First-principles data

Crystal & Symmetry & Functional & Remark & Alloy formation enthalpy from the P4/nmm parent compounds LaYBi and LaYSb [meV per atom] \\
\hline
orthorhombic BiY$_2$La$_2$Sb & Imma & optB88-vdW & doubtful: it includes the strain energy of another functional's geometry & 2.337 \\